Simulation summary

r²SCANh predicts that MgZnS2 (space group P-4m2) has a calculated least direct gap of 3.87 eV, a density of 3.03 g/cm³ and an energy above competing phases of 30 meV/atom.
G₀W₀@r²SCAN (with r²SCAN's spin-orbit coupling added) gives tetragonal Ag$_2$MgGeS$_4$ (space group I$\bar{4}$) a calculated excess of the least direct gap over the band gap by G0W0 with spin-orbit coupling of 0.00 eV.